Q: What does DD-PBE0 on HSE06 geometries give for Os_Ge in rutile germanium oxide (charge +1, spin 3/2, about D2h symmetry, nucleus: O with 2 Ge at 1.90 to 1.95 Å and 1 Os at 1.93 Å, 1.93 Å from the atom with the most spin, mean of 4 alike) (remark: the ground state is unsure)?
A: The ¹⁷O isotropic hyperfine coupling constant is -3.10 MHz, the ¹⁷O anisotropic hfi parameter (A∥ − a)/2 is -5.59 MHz, the eQV_zz/h at the ¹⁷O nucleus is 6.60 MHz and the Voronoi spin population of the atom is 0.141 electrons.